Calculated properties

PBEsol on HSE06 geometries predicts that C on Al's site next to Zr on Al's site in α-Al2O3 (space group R-3c) (charge +1, spin 1/2, about C3 symmetry, nucleus: O with 2 Al at 1.77 to 1.80 Å and 1 Zr at 2.00 Å, 2.66 Å from the atom with the most spin, mean of 3 alike) (remark: this charge is never the stable one) has an isotropic ¹⁷O hyperfine coupling a of -5.40 MHz, an axial ¹⁷O hyperfine coupling b (A∥ = a + 2b) of -3.49 MHz, a quadrupole coupling eQVzz/h of ¹⁷O of -2.86 MHz and a net spin on the atom (in its Voronoi cell) of 0.024 electrons.
DFT (r2SCAN) predicts that an O atom (bonded to 4 In; 3.37 Å from the defect) at an O vacancy holding one H (charge +1; as H on metal; the missing O was bonded to 4 In; nearest metals In at 2.0 Å, In at 2.4 Å, In at 2.5 Å, In at 2.6 Å and In at 3.4 Å) in In2O3 (amorphous) (remark: such values missed their lab check; a learned potential made the glass; the sign means little, as η is near 1) has a quadrupole coupling C_Q of ¹⁷O of -1.26 MHz and a field-gradient asymmetry η of 0.93.
PBEsol + dilute-defect thermodynamics predicts that Al6Re intermetallic (space group Cmcm) (0.2 at.% Al-rich) (remark: the same calculation in r2SCAN missed its lab check on diffusion in compounds; a lower path may exist; may not be converged with the cell's size) has an effective activation energy at 300 °C of diffusion by the Re vacancy, formation plus migration (along c) of 4.33 eV.
TASK on r²SCAN geometries predicts that GaP (F-43m) with 6.25% of the Ga atoms replaced by Mg (1.5×10²¹ cm⁻³) (neutral dopants on a regular lattice, r2SCAN cell of the dopant-free crystal, SOC off) (remark: the same calculation in HSE06 missed its lab check) has a computed change in the band gap on doping (between the host-like band edges) of 0.013 eV.
r²SCAN with a full core hole gives an O atom (neighbours Ga at 1.85 Å (which has 4 O), Ga at 1.89 Å (4 O), Ga at 1.98 Å (3 O); 3.07 Å from the defect) at an O vacancy (charge 0; the missing O was bonded to 1 Ga and 3 Zn; nearest metals Zn at 1.6 Å, Ga at 1.6 Å, Zn at 1.8 Å, Ga at 3.0 Å and Zn at 3.0 Å) in amorphous Ga-Zn-O with Ga:Zn = 1:1 (remark: such values missed their lab check; a learned potential made the glass) a shift of the onset of the O K-edge absorption (relative to the same atom without the defect) of -0.40 eV and a shift of the centroid of the O K-edge absorption (relative to the same atom without the defect) of 0.03 eV.
DD-r²SCAN gives interstitial Ga in zinc-blende GaP (space group F-43m) (net spin 0 μB at charge +3 and 1 μB at charge +2) a mass-weighted displacement ΔQ between the charge states (+3/+2) of 1.02 amu^½ Å and a largest displacement of an atom between the charge states (+3/+2) of 0.05 Å.
r²SCAN+rVV10 gives the band of the antisymmetric N-H stretch of hydrogen-bonded NH2 bonded to Hf and Si (one mode per cell) at the reacting site after the step N-HfCl3* + N2H4 → N-HfCl2(NHNH2)* + HCl (earlier: HfCl4 binds at N-H and loses Cl as HCl) on β-Si3N4(0001) surface terminated with 6.0 NH2 and 6.0 NH per nm² (A_cell = 1.5 nm²) (remark: the product may have lower forms) a mean length of the stretching bonds of 1.017 Å and a Cartesian force constant between the bond's two atoms (along the bond) of 39.6 eV/Å².
HISS gives an O vacancy near the interface of HfO2/SiO2 on Si0.75Ge0.25(001) strained to Si (2.8 Å into the amorphous SiO2 from interface 1, the upper (001) face of Si0.75Ge0.25 against SiO2, at a site bonded to 2 Si) (remark: one site in one model; shallow levels aren't counted) a stable charge across the gap of Si0.75Ge0.25 of 0.00 e.
LDA on r²SCAN+rVV10 geometries predicts that a slab of Pca2_1 Hf0.5Zr0.5O2(111) in contact on both sides with the (111) surface of short-circuited platinum electrodes (6 cation planes thick, ordered alloy, fcc Pt strained to fit the film, abrupt single-domain model, polarization counted from cubic fluorite, with 1/2 H added for each outermost cation at its top interface, at the top electrode) (remark: the same calculation in r2SCAN+rVV10 missed its lab check; an electrode reconstructed; includes any change in the interface's bonding) has a change in the electron barrier on polarization switching (pointing away from the electrode minus toward it) of -0.08 eV.
HSE06 ΔSCF on r²SCAN+rVV10 geometries predicts that a C atom (in CH5OSi; bonded to 3 H and Si) of the adsorbed product of the step O-SiHMe(OEt)* + H2O → O-SiHMe(OH)* + EtOH (earlier: SiHMe(OEt)2 binds at O-H and loses OEt as EtOH) on amorphous SiO2 bearing 4.1 OH groups per square nanometer (adsorption density 0.69 nm⁻²) (remark: not checked against measurements; one small patch, and a learned potential made the glass; the surface is metastable, as it has a lower form; the product may have lower forms) has a core-level C 1s binding-energy shift (relative to C bonded to 3 H and Si in gaseous SiHMe(OEt)2) of 0.12 eV.
r²SCAN+rVV10//rev-vdW-DF2 predicts that the reaction AlCl3* + CuCl* → AlCl4* + Cu* on Al/Cu-terminated θ-CuAl2(101) (remark: the same calculation in rev-vdW-DF2 missed its lab check) has an activation barrier from the separately adsorbed reactants of 0.70 eV.
PBE0-D3(BJ) on r²SCAN+rVV10 geometries gives the reaction Si-O + H2S → Si-SH + H-O of one molecule with one Si-O bond in amorphous phase of Si2N2O (one site picked for a low-lying TS, d(Si–O) = 1.63 Å, ∠Si–O–Si = 122°, attacked Si bound to 3 O + 1 N, leaving O to 2 Si) (remark: not checked against measurements; a learned potential made the glass) an energy of the molecule beside the bond before it reacts (relative to the free gas and the empty glass) of -0.10 eV.
LAK on r²SCAN geometries predicts that an In atom (bonded to 6 O; 3.67 Å from the defect) at an O vacancy with one H 2.7 Å away (charge -1; as H on metal; the missing O was bonded to 4 In; the metals nearest to the vacant site are In at 1.9 Å, In at 2.3 Å, In at 2.6 Å, In at 2.7 Å and In at 2.8 Å) in amorphous InGaZnO_x (In/Ga/Zn molar ratio 3/1/1) (remark: such values missed their lab check, which had only other elements; a learned potential made the glass; it may ionize in a larger cell; metals trap two of the electrons, and in HSE06 such forms are almost never as stable as charge +1) has a quadrupole coupling C_Q of ¹¹⁵In of -212 MHz.
harmonic transition-state theory on r²SCAN+rVV10//rev-vdW-DF2 gives the elementary step cyclo[C(CH2)CCHCHCH]* → cyclo[C(CH2)CCCHCH]* + H* on D0₂₃-type ZrAl3(110) with Al termination (remark: the same calculation in rev-vdW-DF2 missed its lab check on barriers) a log10 of the forward rate constant in s⁻¹ (200 °C) of 1.3, a log10 of the forward rate constant in s⁻¹ (300 °C) of 3.4, a log10 of the forward rate constant in s⁻¹ (400 °C) of 4.8 and a log10 of the backward rate constant in s⁻¹ (300 °C, per site at unit coverages) of 0.3.
r²SCAN+rVV10 gives C(Al) in GaAlSb2 (gallium aluminum antimonide) (space group P-4m2) (chemically ordered alloy) a Bader charge of the C atom (defect charge +1) of -1.12 e, a Bader charge of the C atom (defect charge 0) of -1.01 e and a Bader charge of the C atom (defect charge -1) of -0.91 e.
DFT (r2SCAN) predicts that the Σ5 (310)[001] symmetric tilt grain boundary in bcc Mo (uniaxial strain along the GB normal at 0 K with no lateral strain, 52-site bicrystal supercell, shortest dimension 5.2 Å, 13 Å between GBs, E_cut = 520 eV, zero strain at the clean bicrystal length, positive in tension) has a normal stress (at 0% strain) of -0.1 GPa, a normal stress (at 3% strain) of 11.1 GPa, a normal stress (at 6% strain) of 20.0 GPa, a normal stress (at 9% strain) of 26.9 GPa, a normal stress (at 10.5% strain) of 29.7 GPa and a normal stress (at 11.25% strain) of 30.9 GPa.